Simulation summary

the reaction HfHCp(NH)Cl* → HfHCp(NH)* + Cl* on Hf/N-terminated HfN(100) by harmonic transition-state theory on rev-vdW-DF2 (remark: this method missed its lab check on barriers) -> log10(k_f/s⁻¹) at 200 °C 10.1, log10(k_f/s⁻¹) at 300 °C 10.5, log10(k_f/s⁻¹) at 400 °C 10.8, log₁₀(k_−1/s⁻¹), reverse step, per site with θ = 1 for each reacting adsorbate, T = 300 °C 9.6
gas-phase ligand transfer Rh(hfacac)(CO)2 + AlCl3 -> RhCl(CO)2 + Al(hfacac)Cl2, hfac: hexafluoroacetylacetonate by ωB97X-D3(BJ) -> ΔS of reaction at 1 bar and 298 K 21.1 J/(mol K), ZPE contribution to the enthalpy of reaction -0.2 kJ mol⁻¹